Simulation summary

crystal & space group & theory & remark & formation energy [eV per atom] \\
\hline
TiMo2Zr6N3 & C2/m & DFT (LDA) & doubtful: it includes the strain energy of another functional's geometry & -0.99 \\